Q: What does r2SCAN+rVV10 give for BaCs$_{6}$Br$_{8}$ in R$\bar{3}$, no. 148?
A: The average volume per atom is 44.5 Å³/atom.